First-principles data

* rhombohedral Dy1 Na2 O6 Pu1 (R3): DFT (r2SCAN) electron effective mass m* 7.50 mₑ
* Sr2HgO2I2 (C2/m): r²SCAN+rVV10 electron effective mass m* 0.45 mₑ
* monoclinic Ag1 O8 Sc1 Se2 (C2/m): DFT (r2SCAN) electron effective mass m* 0.59 mₑ
* cubic Ba2 O6 Sb1 Yb1 (Fm-3m): DFT (r2SCAN) electron effective mass m* 8.00 mₑ
* rhombohedral B6 Ga1 O18 Sr6 Y1 (R-3): DFT (r2SCAN) electron effective mass m* 0.55 mₑ
* rhombohedral Br6 Li2 Mg1 Mn1 (R3): r²SCAN+U electron effective mass m* 4.00 mₑ
* tetragonal Cu2 Hg1 S4 Si1 (I-42m): DFT (r2SCAN) electron effective mass m* 0.21 mₑ
* rhombohedral Hf3 Li4 S8 (R-3m): DFT (r2SCAN) electron effective mass m* 0.72 mₑ
* rhombohedral Co2 La1 O6 Pa1 (R-3): r²SCAN+U electron effective mass m* 8.40 mₑ
* monoclinic Cs2 Cu3 F12 Zr1 (P2₁/m): DFT (r2SCAN) electron effective mass m* 8.00 mₑ
* hexagonal O2 Si1 (P6₂22): DFT (r2SCAN) electron effective mass m* 0.53 mₑ; vs measured: O2 Si1 (amorphous): electron mass 0.5 m_e (film, tunnelling effective mass, thermally grown thin oxide, Fowler-Nordheim tunnelling)
* monoclinic Bi2 Mo4 O16 Sr1 (C2/c): DFT (r2SCAN) electron effective mass m* 3.00 mₑ